Computed values

DFT-PBEsol predicts that a neutral Mn vacancy (V<sub>Mn</sub>) (site 1 of 4) in TiTa<sub>3</sub>Mn<sub>8</sub> (P3m1) (supercell size: 36 atoms, reference: pure elements) has a defect formation energy of 2.71 eV.
r2SCAN+SOC gives a neutral Nb vacancy (V<sub>Nb</sub>) in Hf<sub>2</sub>Ta<sub>2</sub>NbC<sub>5</sub> (I4/mmm) (supercell size: 50 atoms, reference: pure elements) (remark: doubtful: it includes the strain energy of another functional's geometry) a defect formation energy of 5.36 eV.
PET-OMat-S (machine-learned potential) predicts that a neutral Mg interstitial in Mg2CdHgTe4 (I-4) (32-atom cell, from the pure elements) has a defect formation energy of -0.41 eV.
DFT (LDA) predicts that a neutral Ga vacancy (V<sub>Ga</sub>) in Sc<sub>3</sub>ZnGa<sub>2</sub> (P4/mmm) (supercell size: 24 atoms, reference: pure elements) (remark: doubtful: it includes the strain energy of another functional's geometry) has a defect formation energy of 1.90 eV.
DFT (LDA) predicts that a neutral P vacancy (V<sub>P</sub>) in LaPSe (Pnma) (supercell size: 24 atoms, reference: pure elements) (remark: doubtful: it includes the strain energy of another functional's geometry) has a defect formation energy of 1.45 eV.
PET-OMAD-S (machine-learned potential) gives a neutral Ge vacancy (V<sub>Ge</sub>) (site 1 of 2) in Nb<sub>5</sub>SnGe<sub>2</sub> (Fmmm) (supercell size: 32 atoms, reference: pure elements) a defect formation energy of 3.01 eV.
DFT-PBEsol gives a neutral H interstitial in Cs2RuCl2Br4 (I4/mmm) (36-atom cell, from the pure elements) a defect formation energy of 0.06 eV.
DFT-PBEsol predicts that a neutral As vacancy (V<sub>As</sub>) (next to 4 In) in In<sub>5</sub>Ga<sub>2</sub>As<sub>3</sub>Sb<sub>4</sub> (Cm) (supercell size: 42 atoms, reference: pure elements) (remark: doubtful) has a defect formation energy of 1.89 eV.